Computed values

With r2SCAN, we obtain for a freestanding 1.75-nm-thick (0001)-oriented thin film of MoP (molybdenum phosphide) in P6̄m2 (11 atomic layers, both faces Mo-terminated, with 5.5 N atoms/nm² adsorbed in an ordered layer on the top face) a relaxed interlayer distance between layers 1 and 2 from the top of 1.573 Å, a relaxed interlayer distance between layers 2 and 3 from the top of 1.592 Å and a relaxed interlayer distance between layers 3 and 4 from the top of 1.590 Å.